Pd4NbTi [C2/m] by PBEsol => density of electronic states g(E) within roughly 0.2 eV on either side of the Fermi level 0.754 states/eV per atom, polycrystalline shear modulus in the Voigt-Reuss-Hill approximation 67.73 GPa, Hill-averaged Young's modulus 182.9 GPa, Voigt-Reuss-Hill Poisson ratio ν_VRH 0.350, longitudinal wave velocity of the polycrystalline aggregate 5.302 km s⁻¹, polycrystalline shear wave velocity 2.547 km s⁻¹
Al4Ga2HgLa [P4/mmm] by HSE12s => density of electronic states g(E) within roughly 0.2 eV on either side of the Fermi level 0.253 states/eV per atom
MoW5Ta [Fmm2], (001) in-plane biaxial strain of -4.5% by r²SCAN+SOC => density of electronic states g(E) within roughly 0.2 eV on either side of the Fermi level 0.391 states/eV per atom
Cu7Ag2 [P-31m] by LDA (remark: doubtful) => density of electronic states g(E) within roughly 0.2 eV on either side of the Fermi level 0.263 states/eV per atom
ZnTi2N [P6_3/mmc] by LDA => density of electronic states g(E) within roughly 0.2 eV on either side of the Fermi level 0.535 states/eV per atom
CuFeTa2 [P4/mmm], in the unit cell of Hf2FeCu by r²SCAN-L => density of electronic states g(E) within roughly 0.2 eV on either side of the Fermi level 0.840 states/eV per atom, spin polarization near EF 38.36 %, largest local spin magnetic moment μ_spin 1.563 μ_B
RhCo4RuMoTa [Amm2], -3% [100] uniaxial strain by r2SCAN => density of electronic states g(E) within roughly 0.2 eV on either side of the Fermi level 0.734 states/eV per atom, strain energy 16.78 meV/atom, uniaxial stress (+ tensile, − compressive) -14.39 GPa
Sn2In2Ag3 [I4mm], (001) in-plane biaxial strain of +2% by LDA => density of electronic states g(E) within roughly 0.2 eV on either side of the Fermi level 0.339 states/eV per atom
TiNaS2 [P-3m1], under an applied pressure of 5 GPa by PBEsol => density of electronic states g(E) within roughly 0.2 eV on either side of the Fermi level 0.501 states/eV per atom, mean Fermi speed 3.731 10⁵ m/s
ZnAuSb [P63mc] by LDA => density of electronic states g(E) within roughly 0.2 eV on either side of the Fermi level 0.392 states/eV per atom
AlTaHf [P6_3/mmc], in the unit cell of HfZrAl by TPSS (remark: doubtful) => density of electronic states g(E) within roughly 0.2 eV on either side of the Fermi level 0.480 states/eV per atom
beta-WP2, applied [100]–[001] shear of +3.6% by HSE06 => density of electronic states g(E) within roughly 0.2 eV on either side of the Fermi level 0.120 states/eV per atom